{"formula": "bare TiN(111), ending in Ti", "case": "surface Ti atom (bonded to 3 N, and to O and Ru of the adsorbate; 0.2 Å above the adsorbate-free surface's top heavy atom) beside reacted RuO4 (split into Ru (on Ti) and 4 × O (on Ti)), coverage 1.08 per nm²", "xc": "PBEsol ΔSCF on r²SCAN+rVV10 geometries", "remark": "its lab check passed, but had no case like this; other products may be lower", "binding energy offset of the titanium 2p3/2 photoemission peak from the substrate's own peak [eV]": -0.13}